single Y atom on freestanding h-BN monolayer with a 21.8° tilt grain boundary of pentagon-heptagon (5-7) pairs containing N-N bonds by rev-vdW-DF2 on r²SCAN+rVV10 geometries (remark: not checked against measurements; the highest hop lies on one face, not in the crossing) → out-of-plane migration barrier through the layer, starting at the deepest site 3.41 eV